* monoclinic Mg<sub>2</sub>Cd<sub>5</sub>S<sub>5</sub>Se<sub>2</sub> [No. 8]: r2SCAN meta-GGA lattice constant a 13.80 Å, lattice constant b 4.169 Å, lattice constant c 12.46 Å, β of the conventional cell 95.40 °
* Zr4InN3 [P63/mmc], P substituting for N (site 2 of 2), 1 in 18: r2SCAN meta-GGA lattice constant a 3.286 Å, lattice constant c 25.66 Å, mean distance from the doped site to its 6 nearest neighbours 2.436 Å, change in volume per atom 1.890 %